Simulation summary

ordered Al$_{0.5}$Ga$_{0.5}$P (P$\bar{4}$m2) | PBEsol | ρ$_{calc}$: 3.246 g cm⁻³ | average nearest-neighbor distance: 2.361 Å | mean bond length at the Al site for 4-fold coordination: 2.363 Å | mean bond length at the Ga site for 4-fold coordination: 2.361 Å
MgZn$_2$Si$_3$N$_6$ (Cm) | PBE+D3(BJ) | ρ$_{calc}$: 4.237 g cm⁻³ | average nearest-neighbor distance: 1.778 Å | unit-cell edge length a: 5.289 Å | b lattice parameter: 9.159 Å | unit cell dimension c: 5.522 Å | angle between the a and c axes of the conventional cell: 108.6 deg